Computed values

Task: estimate the r²SCAN+rVV10 with HSE06 band edges result for a Sb vacancy (V_Sb) in InSbS3 (space group Pnma) (remark: further charges may be stable).
Answer: emission linewidth at 300 K for electron capture by the -2 charge state 0.32 eV

Task: estimate the DD-RSH-CAM result for Mo on V's site in columbite-type MgV2O6 (space group Pbcn) (remark: further charges may be stable).
Answer: (1+/0) CTL above the VBM 2.33 eV and (1+/0) CTL below the CBM 2.16 eV